Computed values

SiNb2N3 (space group P-3m1, No. 164) / MACE-MPA-0 (machine-learned potential) / shear modulus (Hill average): 136.4 GPa / Young's modulus (Hill average): 353.6 GPa / elastic constant C11: 489.6 GPa / elastic constant C12: 255.9 GPa / elastic constant C13: 153.6 GPa / elastic constant C33: 506.7 GPa